Simulation summary

r2SCAN+D4 predicts that B2H5Cl (space group P21/m) has a lattice energy (E_latt) of 32.4 kJ/mol.

HSE gives Cs3BAsP (space group #9) a ΔE_f of -0.43 eV atom⁻¹.

GGA-PBE gives Nb6AlSn (space group Pm-3) a compression modulus of 159 GPa.

r2SCAN+rVV10 gives PtCOCl2 (space group #2) a ΔE_f of -0.71 eV atom⁻¹.

r²SCAN gives Tl3ScF6 (space group #12) (no spin) a ΔE_f of -2.86 eV atom⁻¹.

GGA-PBE predicts that Ba2LuWO6 (space group Fm-3m) has a ΔE_f of -2.85 eV atom⁻¹.

HSE predicts that RbLiO (space group #62) has a calculated minimum direct band gap of 3.91 eV.

r²SCAN predicts that NaIrS2 (space group #164) has a ΔE_f of -0.86 eV atom⁻¹.

GGA-PBE predicts that Ag3O4 (space group P21/c) has a magnetic moment per atom of 0.00 Bohr magnetons per atom.

HSE gives RbAsF6 (space group Fm-3m) a calculated minimum direct band gap of 8.44 eV.

the RPA on formation and cohesion (on PBE's orbitals) gives Ti4H7 (space group #215) a RPA cohesive energy of 3.55 eV atom⁻¹ and an E_f (RPA) of -0.45 eV atom⁻¹.

r²SCAN gives CuSnF7 (space group #107) a maximum local moment m_max of 1.07 μ_B, a saturation magnetization of 0.00 T and an E(lowest non-FM order) − E(FM) of -175 meV per magnetic atom.

r2SCAN0 gives Mg2BeF6 (space group #149) a calculated electronic band gap of 11.55 eV.

GGA-PBE predicts that Pt4Sn7Sb6 (space group #146) has a magnetic moment per atom of 0.00 Bohr magnetons per atom.

r²SCAN predicts that Tb3Mg11Ru2 (space group #164) has a ρ of 4.24 g cm⁻³, an energy above the lowest-energy combination of other phases of 161 meV per atom and a density of states at the Fermi energy of 0.53 per eV per atom.

r²SCAN gives Rb2MnCl6 (space group #225) a ρ of 3.00 g cm⁻³ and an E_coh per atom of 3.14 eV atom⁻¹.

r²SCAN predicts that BeSb2 (space group #164) has a ΔE_f of 0.09 eV atom⁻¹.

r²SCAN gives Eu2Pd2Cd (space group #71) a ΔE_f of -0.67 eV atom⁻¹.

r²SCAN gives NiWN2 (space group #194) a compression modulus of 296 GPa.

GGA-PBE predicts that Re2B (space group #62) has a calculated electronic band gap of 0.00 eV. Experiment gives Re2B (hexagonal) a band gap of 0 eV (a metal, no gap).

r2SCAN+U gives MgNi2(BO3)2 (space group #58) a magnetic moment per atom of 0.00 Bohr magnetons per atom.

r2SCAN+rVV10 gives TaTe2Cl6 (space group #12) a ρ of 3.97 g cm⁻³, an energy above the lowest-energy combination of other phases of 9 meV per atom and an E_coh per atom of 3.57 eV atom⁻¹.

r2SCAN+rVV10 gives MnNi3P (space group #129) a ΔE_f of -0.36 eV atom⁻¹.

PBEsol+DMFT at 600 K with a fixed double counting predicts that V2Ni3Sb3 (space group #44) (double counting: fixed, kelvin: 600) has a magnetic-ion character at the poorer band edge in DMFT, set to 0 if gapless or if a wide band determines the gap of 0.0 %.